First-principles data

LAK on r²SCAN geometries gives an O atom (bonded to 2 Ga and 1 Zn; 3.89 Å from the defect) at an O vacancy (charge 0; the missing O was bonded to 2 Ga and 2 Zn; nearest metals Ga at 1.4 Å, Zn at 1.6 Å, Zn at 2.3 Å, Ga at 2.4 Å and Zn at 3.5 Å) in a-InGaZnO$_4$ (remark: such values missed their lab check; a learned potential made the glass) a ¹⁷O C_Q of 4.28 MHz.